Simulation summary

According to r2SCAN+U, trigonal La3MnGa5O14 in P321, No. 150 has an elastic stiffness constant C11 of 202 GPa, an elastic stiffness constant C12 of 117 GPa, an elastic stiffness constant C13 of 103 GPa, an elastic stiffness constant C33 of 262 GPa, an elastic stiffness constant C44 of 54.5 GPa and an elastic stiffness constant C14 of -12.6 GPa. According to r2SCAN, hexagonal La3IrGa3Ge2 in P-62m, No. 189 has an elastic stiffness constant C11 of 105 GPa, an elastic stiffness constant C12 of 57.6 GPa, an elastic stiffness constant C13 of 56.5 GPa, an elastic stiffness constant C33 of 173 GPa and an elastic stiffness constant C44 of 66.1 GPa. According to r2SCAN, orthorhombic TiCu3Al in Cmcm, No. 63 has an elastic stiffness constant C11 of 279 GPa, an elastic stiffness constant C12 of 135 GPa, an elastic stiffness constant C13 of 46.2 GPa, an elastic stiffness constant C22 of 185 GPa, an elastic stiffness constant C23 of 129 GPa and an elastic stiffness constant C33 of 278 GPa. At the r2SCAN level, orthorhombic MoPt in Pmma, No. 51 shows an elastic stiffness constant C44 of 132 GPa, an elastic stiffness constant C55 of 137 GPa and an elastic stiffness constant C66 of 119 GPa. At the r2SCAN level, cubic SrRu4P12 in Im-3, No. 204 shows an elastic stiffness constant C11 of 286 GPa, an elastic stiffness constant C12 of 106 GPa and an elastic stiffness constant C44 of 110 GPa. According to r2SCAN, CaScSi2 in Amm2 has an elastic stiffness constant C11 of 174 GPa, an elastic stiffness constant C12 of 49.0 GPa, an elastic stiffness constant C13 of 26.2 GPa, an elastic stiffness constant C22 of 140 GPa, an elastic stiffness constant C23 of 44.8 GPa and an elastic stiffness constant C33 of 128 GPa. At the r2SCAN level, monoclinic KH4C2PO6 in P2_1, No. 4 shows an elastic stiffness constant C44 of 14.0 GPa, an elastic stiffness constant C55 of 17.8 GPa, an elastic stiffness constant C66 of 11.9 GPa, an elastic stiffness constant C15 of 10.2 GPa, an elastic stiffness constant C25 of -3.1 GPa and an elastic stiffness constant C35 of 7.7 GPa. At the r2SCAN level, cubic MgCuAgAl in F-43m, No. 216 shows an elastic stiffness constant C11 of 125 GPa, an elastic stiffness constant C12 of 84.8 GPa and an elastic stiffness constant C44 of 70.2 GPa. According to r2SCAN+rVV10, SnP2Se6 in R3 has an elastic stiffness constant C15 of 2.6 GPa. According to r2SCAN, YbRe2 in P63/mmc has an elastic stiffness constant C11 of 311 GPa, an elastic stiffness constant C12 of 166 GPa, an elastic stiffness constant C13 of 153 GPa, an elastic stiffness constant C33 of 311 GPa and an elastic stiffness constant C44 of 45.9 GPa. At the r2SCAN+rVV10 level, triclinic AgC2N2H4S in P-1, No. 2 shows an elastic stiffness constant C24 of -2.4 GPa, an elastic stiffness constant C25 of -2.2 GPa, an elastic stiffness constant C26 of -1.9 GPa, an elastic stiffness constant C34 of 2.2 GPa, an elastic stiffness constant C35 of -5.6 GPa and an elastic stiffness constant C36 of 1.9 GPa. At the r2SCAN+rVV10 level, C20H40CoN4O12 in P-1 shows an elastic stiffness constant C24 of 0.7 GPa, an elastic stiffness constant C25 of -1.8 GPa, an elastic stiffness constant C26 of -1.6 GPa, an elastic stiffness constant C34 of 0.6 GPa, an elastic stiffness constant C35 of 4.6 GPa and an elastic stiffness constant C36 of -0.2 GPa. According to r2SCAN, TTCP (tetracalcium phosphate) has an elastic stiffness constant C11 of 169 GPa, an elastic stiffness constant C12 of 53.6 GPa, an elastic stiffness constant C13 of 56.3 GPa, an elastic stiffness constant C22 of 141 GPa, an elastic stiffness constant C23 of 42.4 GPa and an elastic stiffness constant C33 of 155 GPa. At the r2SCAN+U level, monoclinic CuFeV4O12 in C2, No. 5 shows an elastic stiffness constant C11 of 117 GPa, an elastic stiffness constant C12 of 50.2 GPa, an elastic stiffness constant C13 of 51.0 GPa, an elastic stiffness constant C22 of 93.3 GPa, an elastic stiffness constant C23 of 47.2 GPa and an elastic stiffness constant C33 of 109 GPa. At the r2SCAN+rVV10 level, monoclinic Tl2SiSe2S in C2/m, No. 12 (remark: elastically unstable) shows an elastic stiffness constant C46 of 4.3 GPa. According to r2SCAN, tetragonal Co2NiPdN in P4/mmm, No. 123 has an elastic stiffness constant C11 of 355 GPa, an elastic stiffness constant C12 of 153 GPa, an elastic stiffness constant C13 of 139 GPa, an elastic stiffness constant C33 of 357 GPa, an elastic stiffness constant C44 of 72.0 GPa and an elastic stiffness constant C66 of 74.0 GPa.